DFT results

We ran optB88-vdW//r2SCAN+rVV10 on the reaction C3H9OSi* + H* → C3H10OSi at a full inhibitor layer of (dimethylamino)trimethylsilane (bound by SiMe3(NMe2) + H* → SiC3H9* + C2H7N; 3.1 per nm²) on hydroxylated monoclinic HfO$_{2}$($\bar{1}$11) surface with 2.3 terminal and 2.3 bridging OH groups per nm² (slab cell with a surface area of 1.31 nm²) (remark: r2SCAN+rVV10 missed its lab check on layers' densities and losses) and found that its reaction energy ΔE, products in the adsorbed state is 0.59 eV, its reaction energy including product desorption is 1.95 eV and its E$_{des}$ of the gaseous product is 1.35 eV.